Computed values

Task: estimate the band alignment (HSE06, as a correction to r2SCAN+rVV10) result for MgSnF6(10-10) (space group P-31c, #163) (against: Si) (remark: about 1.3 eV more on a face of like energy).
Answer: HSE06 valence band offset Ev(Si) − Ev(material) for the most stable surface 6.17 eV

Q: What does r2SCAN give for SrPtO3 (space group P63cm, #185)?
A: The volumetric mass density is 7.85 g cm⁻³, the formation energy with respect to competing phases is 17 meV atom⁻¹ and the crystal binding energy relative to isolated atoms is 4.90 eV/atom.